Computed values

formula & symmetry & case & theory & remark & result \\
\hline
P21/c HfO2 with 12.5% of the cations replaced by Nd, charge-balanced by O vacancies at 3.12% site concentration & - & fully relaxed, single Hf28Nd4O62 SQS & PBEsol & not checked against measurements & shortest edge of the pseudocubic cell 5.165 Å; middle edge of the pseudocubic cell 5.219 Å; longest edge of the pseudocubic cell 5.317 Å \\
3C-SiC & F-43m & B on Si's site next to P on Si's site, in its lowest form at each charge & HSE06 & not checked against measurements & change in formation energy at a hydrostatic volume change of -1.5% (charge 0) -202 meV; change in formation energy at a hydrostatic volume change of +1.5% (charge 0) 194 meV; change in formation energy at -2% biaxial strain in the (001) plane in the most favourable orientation (charge 0) -367 meV; change in formation energy at +2% biaxial strain in the (001) plane in the most favourable orientation (charge 0) 339 meV; change in formation energy at -1% strain under uniaxial stress along [110] in the most favourable orientation (charge 0) -97 meV; change in formation energy at +1% strain under uniaxial stress along [110] in the most favourable orientation (charge 0) 88 meV \\